Calculated properties

pristine Cu(111), surface Cu atom (bonded to 9 Cu, and to S of the adsorbate; 0.1 Å above the adsorbate-free surface's top heavy atom) beside intact adsorbed BuSH, coverage 1.14 per nm² by r2SCAN on r2SCAN+rVV10 geometries => Bader atomic charge q(Cu) in the electronic ground state 0.09 e, Bader charge of Cu with the core hole (hole charge included) 0.59 e
cubic Ge [Fd-3m, No. 227], under a constant hydrostatic pressure of 4 GPa, in tension along [100], other stresses relaxed, stress and strain counted from the hydrostatic state by DFT-r2SCAN => separation of the neighboring germanium atoms pulled apart most under tensile loading to 27.5% strain 2.570 Å